Calculated properties

revPBE predicts that a sheet of ScSb3Se2Te4 (remark: doubtful) has an ionization energy of 4.7 eV.